MS0 gives HgSeTe3Zn3 (space group Amm2, #38) a CBM effective mass of 0.07 m0.

hybrid DFT (HSE06) predicts that AlN2SiZr4 (space group P-6m2, #187) (remark: doubtful: it includes the strain energy of another functional's geometry) has a formation energy per atom of -1.21 eV atom⁻¹.

PET-OMAD-S (machine-learned potential) gives As2In5N2Sb (space group R3m, #160) a lowest zone-centre optic mode frequency (negative when imaginary) of 24.04 1/cm.

DFT-PBEsol gives BaGaNi (space group P63/mmc, #194) a ρ_0 × λ (∥ c) of 16.20 10⁻¹⁶ Ω m².

r²SCAN50 gives Mg2NbO6Y (space group R3, #146) (same cell size and shape as Mg2ScNbO6) a calculated bandgap of 8.87 eV.

r²SCAN+SOC predicts that As4GaIn4P (space group Imm2, #44) (-2.4% strain applied along the [010] axis) has a calculated direct band gap of 0.208 eV.

PET-OMat-S (machine-learned potential) gives CN3Nb4 (space group Cmm2, #35) a shear modulus (VRH average) of 196.8 GPa, a Young's modulus (Voigt–Reuss–Hill average) of 483.9 GPa, a Poisson's ratio (Voigt–Reuss–Hill average) of 0.229, a polycrystalline P-wave velocity of 8.450 km s⁻¹, a polycrystalline shear wave velocity of 5.008 km s⁻¹ and a Debye temperature from elastic constants of 736.8 K.

SCAN predicts that Ag2Ba2H2SeTe (space group P4mm, #99) (same cell size and shape as Ba2Ag2SeTeF2) has a calculated bandgap of 1.74 eV.

DFT (r2SCAN) predicts that yttrium sulfide (space group R-3, #148) has a lowest zone-centre optic mode frequency (negative when imaginary) of 93.10 1/cm, an average high-frequency dielectric constant of 5.222, a n_∞ (orientational average) of 2.285 and an optical anisotropy Δn (n_e − n_o) of -0.120. In the lab, Y2S3 (P21/m) shows a refractive index of 2.61 (at 589 nm, only one index listed).

r²SCAN+SOC predicts that Rh5Ta3 (space group Amm2, #38) has a mean atomic volume of 15.1 Å3/atom.

PET-OMAD-S (machine-learned potential) predicts that Ca6SeTe5 (space group C2/m, #12) has a formation energy per atom of -1.72 eV atom⁻¹.

hybrid DFT (HSE06) gives Er2InOSc (space group P4/mmm, #123) a total magnetic moment per atom of 1.29 μ_B/atom.

DFT (LDA) predicts that Al2ZrN2 (space group C2/m) has a density of states within about 0.4 eV of the Fermi energy of 0.236 states/eV per atom.

r²SCAN-L gives P2Ru2Y (space group I4/mmm, #139) (shear strain of +1.12% between the [100] and [001] directions) a density of states within about 0.2 eV of the Fermi energy of 0.382 states/eV per atom.

AM05+SOC predicts that AgMg2Sc (space group F-43m, #216) has a mean atomic volume of 19.7 Å3/atom.

EAM (force field) predicts that Ti4AuAg (space group P4/mmm) (remark: doubtful: it relaxed to a cell whose proportions differ from the given one's by over 8%) has a mean atomic volume of 18.0 Å3/atom.

MACE-MPA-0 (machine-learned potential) predicts that SiZn4 (space group I4/m, #87) has a lowest zone-centre optic mode frequency (negative when imaginary) of 78.89 1/cm.

DFT (r2SCAN) predicts that Lu2Se7Si2 (space group C2/m, #12) has a mean atomic volume of 27.5 Å3/atom.

hybrid DFT (HSE06) gives H4PtSr2 (space group I4/mmm, #139) a unit-cell parameter a of 3.842 Å, a lattice parameter c of 14.04 Å, a D_calc of 6.001 g/cc and an average nearest-neighbour interatomic distance of 2.093 Å.

PET-OMat-S (machine-learned potential) predicts that PdV4 (space group Fmmm, #69) has a formation energy per atom of -0.09 eV atom⁻¹.

SevenNet-l3i5 (machine-learned potential) predicts that Be3CdS2Se2 (space group R3m, #160) (remark: without LO-TO splitting) has a highest phonon wavenumber at q = 0 (without LO–TO splitting) of 636 1/cm.

r²SCAN+D3(BJ)-ATM gives RbCa2O6At (space group R-3) (remark: without LO-TO splitting) a highest phonon wavenumber at q = 0 (without LO–TO splitting) of 687 1/cm.

OFR2 gives CdNZr2 (space group Cmcm, #63) a mean atomic volume of 16.7 Å3/atom.

DFT-PBEsol predicts that Cu4HfPd (space group F-43m, #216) has a mean atomic volume of 13.1 Å3/atom.